{"formula": "4H-SiC", "case": "(Ge_Si–Mg_Si) defect complex, first defect on the hexagonal (h) and second on the cubic (k) Si site, net magnetic moment 1 μB when the charge is -1 and 0 μB when it is -2", "xc": "r2SCAN + one-dimensional multiphonon theory with HSE06 coupling", "remark": "the pair isn't bound at some charges; other routes probably dominate; such values missed their lab check badly, and real capture can be far faster", "electron-capture cross section of the -1 charge state at 300 K, direct multiphonon process [cm²]": 1.5e-24}
{"formula": "adsorbate-free Ta (110) facet", "case": "surface Ta atom (bonded to 10 Ta, and to N of the adsorbate; 0.2 Å above the adsorbate-free surface's top heavy atom; one of 2 alike) beside reacted N2O (split into N2 (on Ta) and O (on Ta)), surface concentration Γ = 0.81 nm⁻²", "xc": "r2SCAN ΔSCF on r2SCAN+rVV10 geometries", "remark": "other products may be lower", "EB(Ta 4f7/2) (EF = 0, calibrated to one experimental line) [eV]": 22.49, "Ta 4f7/2 CLS relative to the substrate component [eV]": 0.92, "Ta 4f7/2 initial-state shift vs. the substrate line [eV]": 0.97, "final-state (screening) contribution to the Ta 4f7/2 binding energy shift from the substrate line [eV]": -0.05}
{"formula": "amorphous In-Zn oxide (In:Zn = 1:2)", "case": "Zn atom (bonded to 4 O; 3.92 Å from the defect) at an O vacancy with two H 4.1 and 4.2 Å away (charge 0; as two H on metals; the missing O was bonded to 4 In; the metals nearest to the vacant site are In at 2.3 Å, In at 2.6 Å, In at 2.6 Å, In at 2.8 Å and Zn at 3.0 Å)", "xc": "LAK on r2SCAN geometries", "remark": "such values missed their lab check; a learned potential made the glass; the sign means little, as η is near 1", "nuclear quadrupole coupling constant C_Q of ⁶⁷Zn [MHz]": 15.9}
{"formula": "wurtzite GaN", "case": "(Be_Ga–F_i) defect complex, charge state -1, Cs symmetry", "xc": "RPBE at r2SCAN's lattice", "bond length r(Be–F) in the defect centre [Å]": 1.557}
{"formula": "amorphous indium gallium zinc oxide with an atomic ratio of In:Ga:Zn = 2:3:1", "case": "O atom (bonded to 2 In and 1 Ga; 2.62 Å from the defect) at interstitial H (charge -1; as H on metal; nearest metals Ga at 1.7 Å, In at 1.9 Å, Ga at 2.8 Å, Ga at 3.0 Å and Ga at 3.0 Å)", "xc": "HSE06 on r2SCAN geometries", "remark": "such values missed their lab check; a learned potential made the glass; usually not the lowest form at this charge", "nuclear quadrupole coupling constant C_Q of ¹⁷O [MHz]": 3.46}
{"formula": "m-HfO2", "case": "(Ti_Hf–Va_O) defect complex, 3-fold Hf-coordinated O site, mean distance 2.08 Å, total magnetic moment 1 μB for q = +1 and 2 μB for q = 0", "xc": "DD-r2SCAN", "generalized coordinate change ΔQ, charge states +1/0 [amu^½ Å]": 2.80, "max. atomic displacement, +1/0 [Å]": 0.20}
{"formula": "clean AlAs(110) surface", "case": "reaction Si2H6(g) → SiH3* + SiH3* (dissociative adsorption; SiH3 goes to the Al atom and SiH3 to the As atom) at two bonded surface atoms (bare Al and bare As), lateral cell size 1.36 nm²", "xc": "transition-state theory on HSE06-D3(BJ)//r2SCAN+rVV10", "remark": "r2SCAN+rVV10 missed its lab check on barriers", "log10(r/s⁻¹) per free site from the gas at 1 Torr and 400 °C": -1.3, "log10(r/s⁻¹) per free site from the gas at 1 Torr and 550 °C": -0.7, "log10(r/s⁻¹) per free site from the gas at 1 Torr and 700 °C": -0.2, "common logarithm of the rate coefficient in s⁻¹ for reaction from the adsorbed state at T = 400 °C": 2.8, "common logarithm of the rate coefficient in s⁻¹ for reaction from the adsorbed state at T = 550 °C": 4.6, "common logarithm of the rate coefficient in s⁻¹ for reaction from the adsorbed state at T = 700 °C": 5.8}
{"formula": "amorphous In-Ga oxide (In:Ga = 1:5)", "case": "O atom (bonded to 3 Ga; 3.59 Å from the defect) at interstitial H (charge +1; as a hydroxyl; nearest metals Ga at 2.3 Å, Ga at 2.5 Å, In at 2.5 Å, Ga at 2.6 Å and Ga at 3.0 Å)", "xc": "r2SCAN", "remark": "such values missed their lab check; a learned potential made the glass", "nuclear quadrupole coupling constant C_Q of ¹⁷O [MHz]": 5.11, "asymmetry parameter η of the electric field gradient tensor": 0.05}